With r2SCAN+rVV10, we obtain for NiAs-type CuSn in P6$_3$/mmc, hexagonal (wavelength: 633, thickness: 10) a plasma energy (minimum over polarisation directions) of 7.68 eV, an optical reflectivity at a wavelength of 633 nm of 78 %, a localised surface plasmon Q factor (−ε$_1$/ε$_2$) for 633 nm light of 0.84, a L* value of 92, an a* (+ red, − green) of -2 and a CIE b* of 1.